Calculated properties

Ca₂Ag₅F₁₂ (P1̄) was studied in r2SCAN, where its E_form equals -2.2 eV atom⁻¹. Within r2SCAN+rVV10, Ba₂AlBi₂ (Ibam) is found to have an E_form of -0.8 eV atom⁻¹. MgNbRuGa (F4̄3m) was studied in r2SCAN, where its E_form equals -0.3 eV atom⁻¹. Cs₅Fe₃O₆ (P2₁2₁2₁) was studied in r2SCAN+U, where its E_form equals -1.6 eV atom⁻¹. Within r2SCAN, Ca₃Th₂PuN₆ (C2/m) is found to have an E_form of -1.6 eV atom⁻¹. Within r2SCAN, Mg₃ZrCu₄ (R3̄m) is found to have an E_form of -0.1 eV atom⁻¹. Within r2SCAN+rVV10, C₁₈H₂₄F₁₂N₈NiP₂ (P1̄) is found to have an E_form of -0.7 eV atom⁻¹. Within r2SCAN, Pt₄Ag (Immm) is found to have an E_form of 0.0 eV atom⁻¹. C16H18NO3P (P-1) was studied in r2SCAN+rVV10, where its E_form equals -0.3 eV atom⁻¹. CrNbO4 (Pbcn) was studied in r2SCAN+U, where its E_form equals -2.8 eV atom⁻¹. La₆IrBr₁₁ (C2/m) was studied in r2SCAN+rVV10, where its E_form equals -2.1 eV atom⁻¹. UZrN2 (R-3m) was studied in r2SCAN, where its E_form equals -1.8 eV atom⁻¹. Within r2SCAN, Pd₂Zn₂In (P4/mbm) is found to have an E_form of -0.4 eV atom⁻¹. Pd₂Cu₅Si (Pbam) was studied in r2SCAN, where its E_form equals -0.2 eV atom⁻¹. Within r2SCAN, Y₃Au₄In₇ (C2/m) is found to have an E_form of -0.6 eV atom⁻¹. Within r2SCAN, MgAg₅ (P6̄2m) is found to have an E_form of -0.1 eV atom⁻¹. Within r2SCAN, Na₂Mo₃Te₃O₁₆ (C2) is found to have an E_form of -1.7 eV atom⁻¹. LiBaPO4 (P63) was studied in r2SCAN, where its E_form equals -2.9 eV atom⁻¹. Within r2SCAN, Pd₈Ga₂Al (Immm) is found to have an E_form of -0.6 eV atom⁻¹. Within r2SCAN, Mo₁₂FeSi₃ (Pmmm) is found to have an E_form of -0.2 eV atom⁻¹. HfNb (Imma) was studied in r2SCAN, where its E_form equals 0.1 eV atom⁻¹. La₄Ni₂InB₆ (R3̄m) was studied in r2SCAN, where its E_form equals -0.5 eV atom⁻¹. Within r2SCAN, MgAg₃ZnGa (P2₁/m) is found to have an E_form of -0.1 eV atom⁻¹. C₁₃H₁₆O₃ (P2₁) was studied in r2SCAN+rVV10, where its E_form equals -0.3 eV atom⁻¹. Within r2SCAN, Y₆C₂PTe₃ (C2/m) is found to have an E_form of -1.3 eV atom⁻¹. C₁₆H₈Cl₂Cu₂N₄O₂ (P1̄) was studied in r2SCAN+rVV10, where its E_form equals -0.1 eV atom⁻¹. Within r2SCAN+rVV10, K₂AgSbCl₆ (P1̄) is found to have an E_form of -1.5 eV atom⁻¹. Within r2SCAN, Sr5Al2Sn5 (C2/m) is found to have an E_form of -0.6 eV atom⁻¹. AgPoF₆ (Fm3̄m) was studied in r2SCAN, where its E_form equals -1.9 eV atom⁻¹. HfCuAl (Amm2) was studied in r2SCAN, where its E_form equals -0.4 eV atom⁻¹. TlI3 (R-3m) was studied in r2SCAN+rVV10, where its E_form equals -0.3 eV atom⁻¹. Experimentally, CuF2 (P21/c) has a formation enthalpy of -545.5 kJ/mol, or -1.885 eV/atom (single crystal, 298.15 K). CuF₂ (C2/m) was studied in r2SCAN, where its E_form equals -1.8 eV atom⁻¹.